Computed values

[r²SCAN] monoclinic RuMoVTiN2 (space group C2): average volume per atom = 11.3 Å³ per atom
[HSE] Mg2Zn2STe3 (space group Pmm2), +3% uniaxial strain along [100]: calculated bandgap energy = 2.13 eV
[GGA-PBEsol] Ag2MnSnSe4 (space group I-42m): density of states within about 0.2 eV of the Fermi energy = 0.176 states/eV per atom, DOS spin polarization near E_F = 26.98 %, highest spin moment of any atom = 4.077 μB
[MACE-MPA-0 (machine-learned potential)] ZrTaNb2N4 (space group P3m1): G_Hill = 170.4 GPa, E_VRH = 435.3 GPa, C11 = 573.2 GPa, C12 = 201.5 GPa, C13 = 210.5 GPa, C33 = 541.4 GPa